Computed values

- W substituting for Hf near the interface of amorphous HfO2 on single-layer WSe2, 2.7 Å from interface 1 in a-HfO2, coordinated by 7 O: HSE06+D3(BJ) (remark: one site in one model; this method missed its lab check) isotropic HFCC (183W) of the atom with the largest spin population, charge state -1 -139.6 MHz